O on N's site in free-standing monolayer h-BN by dielectric-dependent range-separated hybrid r²SCAN (remark: the electrons may not be bound; the conduction band edge is a weakly bound state; such values missed their lab check) => E$_{c}$ − ε(0/-) -0.45 eV